low-density a-InGaZnO4 (ρ = 5.24 g/cm³), O atom (bonded to 1 In and 2 Zn; 3.18 Å from the defect) at an O vacancy holding two H (charge 0; as two H on metals; the missing O was bonded to 2 In and 2 Zn; nearest metals Zn at 2.1 Å, In at 2.2 Å, Zn at 2.6 Å, In at 3.2 Å and Ga at 3.4 Å) by r²SCAN (remark: such values missed their lab check; a learned potential made the glass; includes a lasting rearrangement of the glass) -> ¹⁷O quadrupolar coupling constant C_Q 4.53 MHz, quadrupole asymmetry parameter η 0.35